* Cu5 Fe1 Ga2 (space group P4/mmm, tetragonal): r2SCAN + spin-orbit coupling orbital moment μL of Fe for spins parallel to the c axis 0.057 μ_B, orbital contribution to the Fe magnetic moment with spins oriented along the a axis 0.052 μ_B
* Cu1 Ir1 Ni2 (space group Cmmm, orthorhombic): r2SCAN + spin-orbit coupling orbital magnetic moment of iridium with spins along the b axis 0.058 μ_B, orbital contribution to the Ir magnetic moment with spins oriented along the a axis 0.041 μ_B
* NbV2Sn (space group Ama2): r2SCAN + spin-orbit coupling m_orb(Nb) for M ∥ [−0.61 1 0] -0.008 μ_B
* Co3 Pt1 Sc2 (space group P6₃/mmc, hexagonal): r2SCAN + spin-orbit coupling orbital moment μL of Sc for spins parallel to the c axis -0.025 μ_B, orbital contribution to the Sc magnetic moment with spins oriented along the a axis -0.016 μ_B
* ordered Rb₁.₅K₀.₅MnCl₄ (space group P3̄m1, trigonal): r2SCAN + spin-orbit coupling orbital moment μL of Mn for spins parallel to the c axis 0.004 μ_B, orbital contribution to the Mn magnetic moment with spins oriented along the a axis 0.005 μ_B
* Co1 Ir1 La1 (space group C2/m, monoclinic): r2SCAN + spin-orbit coupling La orbital moment for magnetization along [302] -0.005 μ_B, Co orbital moment for magnetization along [302] 0.087 μ_B
* Fe1 Hf6 Si2 (space group P6̄2m, hexagonal): r2SCAN + spin-orbit coupling orbital moment μL of Fe for spins parallel to the c axis 0.041 μ_B
* Ta2Mn3Co (space group R-3m): r2SCAN + spin-orbit coupling orbital moment μL of Mn for spins parallel to the c axis -0.004 μ_B, orbital contribution to the Ta magnetic moment with spins oriented along the a axis -0.029 μ_B, orbital contribution to the Mn magnetic moment with spins oriented along the a axis 0.004 μ_B